Simulation summary

## GeSnC$_2$ (space group #187)
rev-vdW-DF2 results
remark: doubtful
lattice constant c: 6.806 Å

## Ga$_2$NP (space group #187)
rVV10 results
remark: doubtful
lattice constant c: 6.462 Å

## AlFe$_2$Mn (space group #139), under biaxial strain of -0.75% in the (100) plane
DFT-PBEsol results
lattice constant c: 5.545 Å
density: 7.423 g/cm³
mean distance to the nearest neighbour: 2.404 Å
shortest distance from Al to its first shell of neighbours: 2.406 Å
longest distance from Al to its first shell of neighbours: 2.422 Å
strain normal to the (100) plane: 0.382 %

## Sn$_2$InPd (space group #164), under biaxial strain of -1.2% in the (10$\bar{1}$0) plane
DFT-PBEsol results
lattice constant c: 5.357 Å
density: 8.165 g/cm³
mean distance to the nearest neighbour: 2.728 Å
shortest distance from Pd to its first shell of neighbours: 2.679 Å
longest distance from Pd to its first shell of neighbours: 2.793 Å
strain normal to the (10-10) plane: 1.630 %

## SnGeSi$_{14}$ (space group #111), under uniaxial strain of -4.5% in the [100] direction
DFT-PBEsol results
lattice constant c: 11.18 Å
density: 2.947 g/cm³
mean distance to the nearest neighbour: 2.363 Å
shortest distance from Ge to its first shell of neighbours: 2.373 Å
longest distance from Ge to its first shell of neighbours: 2.373 Å
mean transverse strain: 1.425 %

## Mo$_2$W$_3$N$_5$ (space group #187), under uniaxial strain of -0.8% in the [11$\bar{2}$0] direction
DFT-PBEsol results
lattice constant c: 14.36 Å
density: 13.52 g/cm³
mean distance to the nearest neighbour: 2.161 Å
shortest distance from N to its first shell of neighbours: 2.145 Å
longest distance from N to its first shell of neighbours: 2.214 Å
mean transverse strain: 0.189 %

## TiZr$_2$HfO$_8$ (space group #121), under uniaxial strain of -3% in the [100] direction
DFT-r2SCAN results
lattice constant c: 10.49 Å
density: 6.850 g/cm³
mean distance to the nearest neighbour: 1.968 Å
shortest distance from Zr to its first shell of neighbours: 2.035 Å
longest distance from Zr to its first shell of neighbours: 2.052 Å
mean transverse strain: 0.933 %

## In2GaBAs4 (space group I-4), +1% biaxial strain in the (100) plane
DFT-PBEsol results
lattice constant c: 11.16 Å
density: 5.604 g/cm³
mean distance to the nearest neighbour: 2.288 Å
shortest distance from As to its first shell of neighbours: 2.111 Å
longest distance from As to its first shell of neighbours: 2.113 Å
strain normal to the (100) plane: -0.958 %